First-principles data

harmonic transition-state theory on optB88-vdW//rev-vdW-DF2 predicts that the reaction Ru(C2H4)Cp(CO)2* → RuCp(CO)2* + C2H4* on Ru(10-11) (remark: the same calculation in rev-vdW-DF2 missed its lab check on barriers; a ligand is bound by another atom than usual; DFT didn't follow the whole path) has a log10 of the forward rate constant in s⁻¹ (200 °C) of 6.4, a log10 of the forward rate constant in s⁻¹ (300 °C) of 7.5 and a log10 of the forward rate constant in s⁻¹ (400 °C) of 8.3.
harmonic transition-state theory on rev-vdW-DF2 predicts that the reaction Mo(cyclo[C(CHCH3)CHCHCHCHCH])(PhEt)* → Mo(PhEt)* + cyclo[C(CHCH3)CHCHCHCHCH]* on Mo(110) (PhEt: ethylbenzene) (remark: this method missed its lab check on barriers; the barrier may be far too high, as the path may not begin at the reactant's lowest pose) has a log10 of the forward rate constant in s⁻¹ (200 °C) of 4.5, a log10 of the forward rate constant in s⁻¹ (300 °C) of 6.1, a log10 of the forward rate constant in s⁻¹ (400 °C) of 7.2 and a log10 of the backward rate constant in s⁻¹ (300 °C, per site at unit coverages) of 1.8.
harmonic transition-state theory on RPBE//rev-vdW-DF2 gives HCOOH(a) → HCOO(a) + H(a) on the Ir(211) facet a log10 of the forward rate constant in s⁻¹ (200 °C) of 12.0, a log10 of the forward rate constant in s⁻¹ (300 °C) of 12.1, a log10 of the forward rate constant in s⁻¹ (400 °C) of 12.2, a log10 of the backward rate constant in s⁻¹ (300 °C, per site at unit coverages) of 2.1 and a log10 of the reaction probability per collision from the gas (300 °C) of -0.7.
harmonic transition-state theory on optB88-vdW//rev-vdW-DF2 predicts that BH₂(a) → BH(a) + H(a) on the Rh(111) facet (remark: the same calculation in rev-vdW-DF2 missed its lab check on barriers) has a log10 of the forward rate constant in s⁻¹ (200 °C) of 13.0, a log10 of the forward rate constant in s⁻¹ (300 °C) of 13.1, a log10 of the forward rate constant in s⁻¹ (400 °C) of 13.1 and a log10 of the backward rate constant in s⁻¹ (300 °C, per site at unit coverages) of 11.4.